DFT results

monoclinic Cl<sub>3</sub>O<sub>10</sub>Se<sub>2</sub>Sm<sub>5</sub> (C2/m) by DFT-HSE06 (remark: 4f levels left out) -> computed minimum direct band gap 5.37 eV
monoclinic HfSSe (C2/m) by r2SCAN with spin–orbit coupling -> depth of the split-off band below the valence-band maximum 0.39 eV, valence-band spin-splitting energy 0.00 meV, k-linear spin-splitting coefficient of the valence band 0.00 eV Å, conduction band spin-splitting energy 0.00 meV, spin-splitting strength α in the conduction band 0.00 eV Å